First-principles data

Compound; Symmetry; System; Method; Remark; Defect formation energy [eV]
SiSn; Fmmm, No. 69; neutral Sn_Si, 48-atom supercell, Si-rich conditions; PET-OMat-S (machine-learned potential); -; -0.61
LiVO2; I4_1/amd, No. 141; neutral Li_i, 32-atom simulation cell, with respect to the elemental phases; r2SCAN+D3(BJ); doubtful: it includes the strain energy of another functional's geometry; 0.90
Mg2HfO4; Fd-3m, No. 227; neutral V_Hf, 28-atom simulation cell, with respect to the elemental phases; PBEsol; -; 14.38
VPdS2; P-6m2; neutral S-on-Pd antisite, 36-atom cell, from the pure elements; SevenNet-0 (machine-learned potential); -; 0.45
Hf6C3N2O; P-1; neutral N-on-C antisite (site 1 of 2), 36-atom cell, from the pure elements; PET-OMat-S (machine-learned potential); -; -1.25
NbRu3Si2; P4/mmm, No. 123; neutral Ru_Si, 24-atom simulation cell, with respect to the elemental phases; PBEsol; -; 2.79
CoAlSi; P21/m; neutral Co-on-Si antisite, 36-atom cell, from the pure elements; r2SCAN+rVV10; doubtful: it includes the strain energy of another functional's geometry; 1.35
CdZn5SeTe5; Cm, No. 8; neutral Se_i, 36-atom simulation cell, with respect to the elemental phases; WC; doubtful: it includes the strain energy of another functional's geometry; 1.07
SnGe2Te3; Cm, No. 8; neutral V_Te (site 1 of 6), 36-atom simulation cell, with respect to the elemental phases; MACE-MPA-0 (machine-learned potential); -; 1.46
Mg4ZrNb3N8; R-3m; neutral Zr-on-Mg antisite (site 1 of 2), 32-atom cell, from the pure elements; optPBE-vdW; -; -1.37
GaAl3As4; R3m, No. 160; neutral V_As (site 2 of 4), -2% equibiaxial strain in (0001) ∥ cubic {111}, supercell size: 32 atoms, pure elemental reservoirs; PBEsol; -; 3.49
InGa3Te3S; P3m1, No. 156; neutral In_i, 32-atom simulation cell, with respect to the elemental phases; MS-PBEl; doubtful: it includes the strain energy of another functional's geometry; 1.27
Pt2SSe2Te; Pm, No. 6; neutral V_Se (site 1 of 4), 24-atom simulation cell, with respect to the elemental phases; HSE06+D3(BJ); doubtful: it includes the strain energy of another functional's geometry; 2.75
YSc2RhAl3Si2; Amm2, No. 38; neutral V_Si, 36-atom simulation cell, with respect to the elemental phases; r2SCAN+D3(BJ)+SOC; doubtful: it includes the strain energy of another functional's geometry; 2.82
Li2IrSi3; P63/mmc; neutral N interstitial, 36-atom cell, from the pure elements; PET-OMAD-S (machine-learned potential); -; 0.13
Pt8Cu; I4/mmm, No. 139; neutral V_Pt (next to 2 Cu and 10 Pt), 27-atom supercell, Pt-rich conditions; SG4; doubtful: it includes the strain energy of another functional's geometry; 1.61